First-principles data

| compound | space group | case | method | result |
|---|---|---|---|---|
| WPt₅(101̄0) surface | R32, No. 155 | d_slab = 5.5 Å | HSE06 | theoretical band gap E_g 0.00 eV |
| Ba2Ga3Al4Ge | P-4m2 | - | r2SCAN | theoretical band gap E_g 0.00 eV |
| Y2Ru3Ge5 | C2/c | Si substituting for Ge (4-fold site), 1 in 20 | HSE06 | theoretical energy of the lowest unoccupied state relative to the highest occupied state 0.000 eV |
| Mg₆ZnIn₂ | P6̄2m, No. 189 | - | PBEsol | ΔH_f -0.10 eV/atom |